Relaxed structures from a DFT study of HBr adsorbed on Mo(321) precovered with 7.2 Br per nm²

They can include metastable forms and reference structures, such as a clean host or a free molecule. Learned potentials proposed many of the starting structures, and made any amorphous part.

A slab (Br9HMo66), relaxed in rev-vdW-DF2 with the first 30 atoms held:
76
Lattice="9.9571 0 0 -1.9914 11.1768 0 0 0 27.5" pbc="T T F"
Mo 0 0 6
Mo 7.966 1.863 6
Mo 5.974 3.726 6
Mo 3.983 5.588 6
Mo 1.991 7.451 6
Mo 0 9.314 6
Mo 2.987 0.532 6.841
Mo 0.996 2.395 6.841
Mo 8.961 4.258 6.841
Mo 6.97 6.121 6.841
Mo 4.978 7.983 6.841
Mo 2.987 9.846 6.841
Mo 5.974 1.065 7.683
Mo 3.983 2.927 7.683
Mo 1.991 4.79 7.683
Mo 0 6.653 7.683
Mo 7.966 8.516 7.683
Mo 5.974 10.379 7.683
Mo 8.961 1.597 8.525
Mo 6.97 3.46 8.525
Mo 4.978 5.322 8.525
Mo 2.987 7.185 8.525
Mo 0.996 9.048 8.525
Mo -0.996 10.911 8.525
Mo 3.983 0.266 9.366
Mo 1.991 2.129 9.366
Mo 0 3.992 9.366
Mo 7.966 5.854 9.366
Mo 5.974 7.717 9.366
Mo 3.983 9.58 9.366
Mo 6.994 0.793 10.227
Mo 4.996 2.648 10.216
Mo 3.011 4.524 10.225
Mo 1.016 6.381 10.219
Mo -0.981 8.258 10.223
Mo 6.993 10.11 10.199
Mo 0.054 1.314 11.048
Mo 7.989 3.177 11.027
Mo 2.035 8.755 11.05
Mo 0.045 10.638 11.038
Mo 5.995 5.037 11.074
Mo 4.012 6.898 11.069
Mo 3.035 1.857 11.928
Mo 0.988 3.712 11.857
Mo -0.994 5.593 11.896
Mo 6.967 7.46 11.884
Mo 5.011 9.268 11.897
Mo 3.011 11.159 11.911
Mo 8.027 0.485 12.673
Mo 3.982 4.204 12.75
Mo 1.951 6.06 12.749
Mo 0.021 7.977 12.722
Mo 5.999 2.365 12.823
Mo 8.033 9.811 12.758
Mo 8.997 2.951 13.442
Mo 6.986 4.792 13.441
Mo 1.014 1.098 13.477
Mo 3.017 8.498 13.504
Mo 1.085 10.37 13.46
Mo 4.927 6.637 13.602
Mo 4.032 10.838 14.234
Mo 1.943 3.385 14.348
Mo -0.011 5.356 14.27
Mo 7.863 7.183 14.277
Mo 3.899 1.605 14.412
Mo 6.015 9.118 14.361
Br 8.02 10.632 15.404
Br 6.344 1.908 15.543
Br 3.058 6.919 15.63
Br 6.271 5.598 15.836
Br -0.257 3.382 16.037
Br 1.826 10.589 16.023
Br -0.389 7.062 16.26
Br 3.225 3.053 16.549
H 4.191 8.08 16.623
Br 5.323 9.123 16.973

A slab (Br9HMo66), relaxed in rev-vdW-DF2 with the first 30 atoms held:
76
Lattice="9.9571 0 0 -1.9914 11.1768 0 0 0 27.5" pbc="T T F"
Mo 0 0 6
Mo 7.966 1.863 6
Mo 5.974 3.726 6
Mo 3.983 5.588 6
Mo 1.991 7.451 6
Mo 0 9.314 6
Mo 2.987 0.532 6.841
Mo 0.996 2.395 6.841
Mo 8.961 4.258 6.841
Mo 6.97 6.121 6.841
Mo 4.978 7.983 6.841
Mo 2.987 9.846 6.841
Mo 5.974 1.065 7.683
Mo 3.983 2.927 7.683
Mo 1.991 4.79 7.683
Mo 0 6.653 7.683
Mo 7.966 8.516 7.683
Mo 5.974 10.379 7.683
Mo 8.961 1.597 8.525
Mo 6.97 3.46 8.525
Mo 4.978 5.322 8.525
Mo 2.987 7.185 8.525
Mo 0.996 9.048 8.525
Mo -0.996 10.911 8.525
Mo 3.983 0.266 9.366
Mo 1.991 2.129 9.366
Mo 0 3.992 9.366
Mo 7.966 5.854 9.366
Mo 5.974 7.717 9.366
Mo 3.983 9.58 9.366
Mo 6.994 0.802 10.221
Mo 4.994 2.66 10.209
Mo 3.004 4.527 10.232
Mo 1.017 6.394 10.218
Mo -0.969 8.262 10.211
Mo 6.997 10.12 10.213
Mo 0.048 1.316 11.054
Mo 8.01 3.173 11.066
Mo 6.023 5.023 11.053
Mo 4.029 6.9 11.065
Mo 2.031 8.754 11.07
Mo 0.024 10.632 11.057
Mo 2.992 11.174 11.836
Mo 2.995 1.861 11.925
Mo 1.016 3.721 11.889
Mo -0.974 5.604 11.878
Mo 7.01 7.462 11.856
Mo 4.988 9.306 11.898
Mo 7.99 0.466 12.72
Mo 3.994 4.179 12.726
Mo 5.973 2.315 12.793
Mo 2.013 6.04 12.782
Mo 0.046 7.96 12.788
Mo 7.957 9.812 12.769
Mo 5.008 6.606 13.446
Mo 8.975 2.902 13.458
Mo 6.971 4.894 13.486
Mo 3.047 8.605 13.483
Mo 1.047 10.419 13.457
Mo 0.973 1.134 13.551
Mo 3.995 1.546 14.303
Mo 0.004 5.324 14.278
Mo 7.823 7.168 14.285
Mo 3.962 10.853 14.312
Mo 1.928 3.473 14.407
Mo 6.007 9.046 14.359
Br 7.053 3.045 15.304
Br 3.171 6.719 15.301
Br 0.019 7.725 15.555
Br 1.916 10.665 16.072
Br 0.549 0.603 16.274
Br 3.657 3.038 16.388
Br 5.43 10.638 16.407
Br 6.593 7.454 16.525
Br 0.508 4.262 16.569
H 1.744 1.308 16.74

A slab (Br9HMo66), relaxed in rev-vdW-DF2 with the first 30 atoms held:
76
Lattice="9.9571 0 0 -1.9914 11.1768 0 0 0 27.5" pbc="T T F"
Mo 0 0 6
Mo 7.966 1.863 6
Mo 5.974 3.726 6
Mo 3.983 5.588 6
Mo 1.991 7.451 6
Mo 0 9.314 6
Mo 2.987 0.532 6.841
Mo 0.996 2.395 6.841
Mo 8.961 4.258 6.841
Mo 6.97 6.121 6.841
Mo 4.978 7.983 6.841
Mo 2.987 9.846 6.841
Mo 5.974 1.065 7.683
Mo 3.983 2.927 7.683
Mo 1.991 4.79 7.683
Mo 0 6.653 7.683
Mo 7.966 8.516 7.683
Mo 5.974 10.379 7.683
Mo 8.961 1.597 8.525
Mo 6.97 3.46 8.525
Mo 4.978 5.322 8.525
Mo 2.987 7.185 8.525
Mo 0.996 9.048 8.525
Mo -0.996 10.911 8.525
Mo 3.983 0.266 9.366
Mo 1.991 2.129 9.366
Mo 0 3.992 9.366
Mo 7.966 5.854 9.366
Mo 5.974 7.717 9.366
Mo 3.983 9.58 9.366
Mo 6.988 0.792 10.209
Mo 5.002 2.663 10.226
Mo 3.008 4.523 10.203
Mo 1.017 6.38 10.225
Mo -0.976 8.249 10.211
Mo 6.988 10.124 10.23
Mo 6.01 5.049 11.041
Mo 2.011 8.764 11.028
Mo 0.038 1.325 11.07
Mo 8.017 3.162 11.054
Mo 4.022 6.902 11.063
Mo 0.032 10.63 11.077
Mo 3.018 1.859 11.864
Mo 1.042 3.712 11.919
Mo -0.993 5.592 11.864
Mo 6.991 7.447 11.906
Mo 4.98 9.313 11.86
Mo 3.004 11.166 11.913
Mo 6.018 2.376 12.725
Mo 4.039 4.205 12.743
Mo 1.996 6.092 12.727
Mo 7.988 9.786 12.717
Mo 7.96 0.464 12.801
Mo -0.01 7.924 12.79
Mo 7.036 4.791 13.443
Mo 9.019 3.031 13.482
Mo 4.97 6.713 13.484
Mo 2.986 8.524 13.49
Mo 1.01 10.348 13.466
Mo 0.996 1.062 13.587
Mo 3.896 1.592 14.288
Mo 2.06 3.469 14.32
Mo 7.973 7.197 14.309
Mo 5.898 8.98 14.334
Mo 3.973 10.893 14.299
Mo -0.006 5.277 14.363
Br 8.907 1.212 15.293
Br 4.241 4.983 15.356
Br 2.246 0.076 15.822
Br 7.745 5.188 16.033
Br 3.763 8.891 16.064
Br 5.602 1.444 16.291
Br 7.495 8.735 16.375
Br 1.082 4.313 16.567
H 4.566 0.166 18.184
Br 1.953 10.595 19.255

A slab (Br9HMo66), relaxed in rev-vdW-DF2 with the first 30 atoms held:
76
Lattice="9.9571 0 0 -1.9914 11.1768 0 0 0 27.5" pbc="T T F"
Mo 0 0 6
Mo 7.966 1.863 6
Mo 5.974 3.726 6
Mo 3.983 5.588 6
Mo 1.991 7.451 6
Mo 0 9.314 6
Mo 2.987 0.532 6.841
Mo 0.996 2.395 6.841
Mo 8.961 4.258 6.841
Mo 6.97 6.121 6.841
Mo 4.978 7.983 6.841
Mo 2.987 9.846 6.841
Mo 5.974 1.065 7.683
Mo 3.983 2.927 7.683
Mo 1.991 4.79 7.683
Mo 0 6.653 7.683
Mo 7.966 8.516 7.683
Mo 5.974 10.379 7.683
Mo 8.961 1.597 8.525
Mo 6.97 3.46 8.525
Mo 4.978 5.322 8.525
Mo 2.987 7.185 8.525
Mo 0.996 9.048 8.525
Mo -0.996 10.911 8.525
Mo 3.983 0.266 9.366
Mo 1.991 2.129 9.366
Mo 0 3.992 9.366
Mo 7.966 5.854 9.366
Mo 5.974 7.717 9.366
Mo 3.983 9.58 9.366
Mo 6.988 0.793 10.207
Mo 5.001 2.664 10.226
Mo 3.008 4.525 10.204
Mo 1.017 6.381 10.227
Mo -0.976 8.248 10.211
Mo 6.988 10.123 10.228
Mo 6.01 5.05 11.041
Mo 2.01 8.764 11.032
Mo 0.037 1.325 11.067
Mo 8.015 3.164 11.053
Mo 4.022 6.903 11.064
Mo 0.033 10.628 11.078
Mo 3.017 1.86 11.862
Mo 1.04 3.712 11.916
Mo -0.991 5.593 11.869
Mo 6.994 7.448 11.905
Mo 4.979 9.314 11.856
Mo 3.002 11.169 11.912
Mo 6.018 2.382 12.723
Mo 4.043 4.208 12.744
Mo 1.995 6.088 12.734
Mo 7.992 9.787 12.714
Mo 7.958 0.463 12.796
Mo -0.008 7.923 12.803
Mo 7.036 4.794 13.447
Mo 9.016 3.028 13.477
Mo 4.968 6.71 13.484
Mo 2.985 8.528 13.493
Mo 1.01 10.35 13.474
Mo 0.991 1.057 13.584
Mo 3.903 1.594 14.285
Mo 2.058 3.46 14.311
Mo 7.971 7.202 14.31
Mo 5.896 8.979 14.325
Mo 3.972 10.904 14.297
Mo -0.009 5.266 14.372
Br 8.899 1.208 15.286
Br 4.199 5 15.364
Br 2.247 0.092 15.83
Br 7.735 5.198 16.035
Br 3.813 8.912 16.059
Br 5.585 1.433 16.284
H 0.687 7.868 16.33
Br 7.466 8.748 16.366
Br 1.045 4.192 16.561
Br 0.801 7.825 17.777

A slab (Br9HMo66), relaxed in rev-vdW-DF2 with the first 30 atoms held:
76
Lattice="9.9571 0 0 -1.9914 11.1768 0 0 0 27.5" pbc="T T F"
Mo 0 0 6
Mo 7.966 1.863 6
Mo 5.974 3.726 6
Mo 3.983 5.588 6
Mo 1.991 7.451 6
Mo 0 9.314 6
Mo 2.987 0.532 6.841
Mo 0.996 2.395 6.841
Mo 8.961 4.258 6.841
Mo 6.97 6.121 6.841
Mo 4.978 7.983 6.841
Mo 2.987 9.846 6.841
Mo 5.974 1.065 7.683
Mo 3.983 2.927 7.683
Mo 1.991 4.79 7.683
Mo 0 6.653 7.683
Mo 7.966 8.516 7.683
Mo 5.974 10.379 7.683
Mo 8.961 1.597 8.525
Mo 6.97 3.46 8.525
Mo 4.978 5.322 8.525
Mo 2.987 7.185 8.525
Mo 0.996 9.048 8.525
Mo -0.996 10.911 8.525
Mo 3.983 0.266 9.366
Mo 1.991 2.129 9.366
Mo 0 3.992 9.366
Mo 7.966 5.854 9.366
Mo 5.974 7.717 9.366
Mo 3.983 9.58 9.366
Mo 6.986 0.804 10.235
Mo 4.995 2.649 10.206
Mo 3.003 4.53 10.226
Mo 1.02 6.385 10.194
Mo -0.974 8.249 10.223
Mo 6.986 10.104 10.212
Mo 4.024 6.912 11.036
Mo 2.044 8.764 11.048
Mo 0.023 10.632 11.025
Mo 0.026 1.312 11.074
Mo 7.992 3.174 11.071
Mo 6.023 5.017 11.062
Mo 2.999 1.867 11.902
Mo 1.001 3.735 11.874
Mo -0.963 5.545 11.893
Mo 6.992 7.443 11.899
Mo 5.023 9.306 11.923
Mo 2.978 11.164 11.869
Mo 7.974 0.449 12.744
Mo 4.005 4.25 12.715
Mo 0.068 7.941 12.661
Mo 5.941 2.326 12.803
Mo 2.046 6.075 12.766
Mo 7.987 9.819 12.821
Mo 1.013 1.062 13.443
Mo 1.026 10.404 13.443
Mo 7.002 4.815 13.5
Mo 5.056 6.663 13.452
Mo 3.003 8.537 13.485
Mo 8.933 2.918 13.572
Mo 8.034 7.116 14.223
Mo 3.942 1.634 14.305
Mo 1.91 3.443 14.264
Mo -0.002 5.413 14.362
Mo 5.896 9.049 14.419
Mo 3.92 10.79 14.352
Br 6.871 2.976 15.317
Br 2.033 6.887 15.414
Br -1.622 9.361 15.55
Br 0.243 1.906 15.826
Br 5.889 6.791 16.011
Br 1.724 10.816 16.039
Br 3.545 3.333 16.323
Br 5.197 10.447 16.57
Br -0.702 5.292 17.079
H 0.467 4.622 17.638
